DFT results

| formula | symmetry | functional | average volume per atom [Å³/atom] |
|---|---|---|---|
| MgLi₂SiS₄ | #31 | DFT-r2SCAN | 20.1 |
| thallium calcium plutonium sulfide Tl₃CaPu₂S₆ | #12 | r2SCAN+rVV10 | 26.4 |
| Ta₄BP | #124 | DFT-r2SCAN | 14.5 |
| TaNi2Ir | Cmcm | DFT-r2SCAN | 13.0 |
| Tl5At3Br2 | C2/m | r2SCAN+rVV10 | 40.3 |
| lead copper manganese chloride PbCuMn₂Cl₈ | #65 | r2SCAN+U+rVV10 | 24.3 |
| K3CaZn2F9 | P-3m1 | DFT-r2SCAN | 14.4 |
| vanadium chromium indium carbide V₃CrIn₂C₂ | #156 | DFT-r2SCAN | 13.4 |
| C₁₀H₁₆BrN₂O₂S₄Sb | #2 | r2SCAN+rVV10 | 11.6 |
| yttrium aluminum sulfide Y₆AlS₄ | #63 | DFT-r2SCAN | 23.2 |
| VMgSiO₅ | #9 | r2SCAN+U | 10.3 |
| Pt₂YGeSi | #129 | DFT-r2SCAN | 17.8 |